Simulation summary

1. tetragonal CaSnS₂ (#129), relaxed from the Pmn2_1 phase: rMS-RPBEl relative energy vs. the P21/m polymorph 0.02 meV atom⁻¹
2. cubic VHg (#221): RPA@PBEsol (remark: not the ground state; doubtful: it includes the strain energy of another functional's geometry) relative energy vs. the P21/m polymorph 130.6 meV atom⁻¹